compound  space group  case  method  remark  result
ScAl2  Fd-3m  unsupported nanowire of diameter 0.8 nm with its axis along [110], made, 15 atoms per unit cell, composition Al10Sc5  r2SCAN  -  share of the bulk's bonds lost in the ideal cut (bonds of up to 3.76 Å) 37 %; share of undercoordinated atoms in the ideal cut 93 %
near-interface V_O, a-Al2O3 on bixbyite In2O3(001)  -  site with 2 Al and 2 In neighbors in amorphous Al2O3, 0.0 Å away from interface 2  r2SCAN  one site in one model; a metastable level in HSE06; the defect moves or rebonds away from this site; a nearby site is lower; a lower state of another sort isn't counted; not converged with the cell's size; the same calculation in HSE06 missed its lab check  transition level above valence band of bixbyite In2O3 (+1/0) 1.56 eV